{"formula": "HfN3Ti2", "sg": "Immm, #71", "case": "(001) face, t_film = 4.6 Å", "xc": "RPBE", "remark": "doubtful: it includes the strain energy of another functional's geometry", "surface energy [J/m2]": 2.65}
{"formula": "β1-trinickel silicide", "case": "(111) face, t_film = 6.0 Å", "xc": "RPBE", "remark": "doubtful: it includes the strain energy of another functional's geometry", "surface energy [J/m2]": 1.79}
{"formula": "CdHgTe2", "sg": "R3m, #160", "case": "(11-20) face, t_film = 9.2 Å", "xc": "WC", "ionization potential [eV]": 5.05}
{"formula": "LaY", "sg": "P3m1, #156", "case": "potassium on the lanthanum site (site 1 of 2), doped with 12.5% potassium", "xc": "DFT-r2SCAN", "density of states within about 0.4 eV of the Fermi level [states/eV per atom]": 1.480}
{"formula": "NbO4Ti", "sg": "Cmmm, #65", "case": "(010) face, t_film = 10.2 Å", "xc": "DFT-PBEsol", "density of states within about 0.2 eV of the Fermi level [states/eV per atom]": 0.605}
{"formula": "AlInNSb", "sg": "R3m, #160", "case": "(11-20) face, t_film = 5.8 Å", "xc": "DFT (LDA)", "surface energy [J/m2]": 0.59}
{"formula": "Se4SnZr", "sg": "C2/m, #12", "xc": "PBE+D3(BJ)", "remark": "without LO-TO splitting", "highest zone-center phonon [cm-1]": 244}
{"formula": "HfWO4", "sg": "P21", "xc": "DFT-PBEsol", "bulk modulus [GPa]": 258}
{"formula": "O4RuTa", "sg": "Pmmm, #47", "xc": "LAK", "density of states within about 0.4 eV of the Fermi level [states/eV per atom]": 0.489}
{"formula": "NiO2 (nickel dioxide)", "case": "neutral missing oxygen atom in a sheet, 36-atom simulation cell, biaxially strained in-plane by -1.5%", "xc": "DFT-PBEsol", "remark": "doubtful", "ionization potential [eV]": 7.85}
{"formula": "CdCuHf2O6", "sg": "R3, #146", "xc": "DFT-PBEsol", "remark": "doubtful", "density of states within about 0.4 eV of the Fermi level [states/eV per atom]": 0.276, "spin polarisation near the Fermi level [%]": -86.06, "largest spin moment on one atom [μB]": 0.624}
{"formula": "C2MoSi", "sg": "R3m, #160", "xc": "MACE-MPA-0 (machine-learned potential)", "lowest optical phonon at the zone centre (negative if imaginary) [cm⁻¹]": 141.2}